Simulation summary

orthorhombic ReEr2C2 [#62]
functional: r²SCAN
states at Fermi level with spin-orbit coupling: 0.37 per eV per atom

tetragonal Ga4Ir4Ni5 [#87]
functional: r²SCAN
states at Fermi level with spin-orbit coupling: 0.62 per eV per atom

rhombohedral PtIrNi2 [#166]
functional: r²SCAN
states at Fermi level with spin-orbit coupling: 0.80 per eV per atom
cohesive energy with spin-orbit coupling: 5.21 eV/atom

monoclinic PtPBr2 [#8]
functional: r2SCAN+rVV10
states at Fermi level with spin-orbit coupling: 0.27 per eV per atom

orthorhombic Ni5Ta2 [#72]
functional: r²SCAN
states at Fermi level with spin-orbit coupling: 0.91 per eV per atom
cohesive energy with spin-orbit coupling: 5.66 eV/atom

LaRhIrSnP [P4/nmm]
functional: r²SCAN
states at Fermi level with spin-orbit coupling: 0.35 per eV per atom

monoclinic Ni4TiZrHfAs4 [#6]
functional: r²SCAN
states at Fermi level with spin-orbit coupling: 0.20 per eV per atom

cubic Rh5AuSe8 [#216]
functional: r²SCAN
states at Fermi level with spin-orbit coupling: 0.43 per eV per atom

tetragonal Pt2FeV [#123]
functional: r²SCAN
states at Fermi level with spin-orbit coupling: 0.56 per eV per atom
cohesive energy with spin-orbit coupling: 5.37 eV/atom

orthorhombic Au2PdY [#69]
functional: r²SCAN
states at Fermi level with spin-orbit coupling: 0.34 per eV per atom

Ti4BiSb [I4mm]
functional: r²SCAN
states at Fermi level with spin-orbit coupling: 0.53 per eV per atom

orthorhombic IrRh3V12 [#47]
functional: r²SCAN
states at Fermi level with spin-orbit coupling: 0.50 per eV per atom
cohesive energy with spin-orbit coupling: 5.28 eV/atom

monoclinic Pd3NiTi2HfAs4 [#6]
functional: r²SCAN
states at Fermi level with spin-orbit coupling: 0.13 per eV per atom

Y2CuAuGe2 [P3m1]
functional: r²SCAN
states at Fermi level with spin-orbit coupling: 0.15 per eV per atom

tetragonal ZnPd12Sb3 [#123]
functional: r²SCAN
states at Fermi level with spin-orbit coupling: 0.29 per eV per atom

Ru2HfGa [P4/mmm]
functional: r²SCAN
states at Fermi level with spin-orbit coupling: 0.46 per eV per atom

hexagonal AuTi5Sb3 [#193]
functional: r²SCAN
states at Fermi level with spin-orbit coupling: 0.44 per eV per atom

tetragonal PtMgLaGe2 [#119]
functional: r²SCAN
states at Fermi level with spin-orbit coupling: 0.26 per eV per atom

tetragonal Al2TaTi [#123]
functional: r²SCAN
states at Fermi level with spin-orbit coupling: 0.53 per eV per atom
cohesive energy with spin-orbit coupling: 5.20 eV/atom

tetragonal AgPt2Pd [#123]
functional: r²SCAN
states at Fermi level with spin-orbit coupling: 1.02 per eV per atom

tetragonal PtRhSrGe2 [#119]
functional: r²SCAN
states at Fermi level with spin-orbit coupling: 0.66 per eV per atom

rhombohedral U3Tl2NaSe8 [#160]
functional: r2SCAN+rVV10
states at Fermi level with spin-orbit coupling: 0.15 per eV per atom

orthorhombic PdRhNiTa [#47]
functional: r²SCAN
states at Fermi level with spin-orbit coupling: 0.15 per eV per atom

orthorhombic AlGaAuNb [#47]
functional: r²SCAN
states at Fermi level with spin-orbit coupling: 0.24 per eV per atom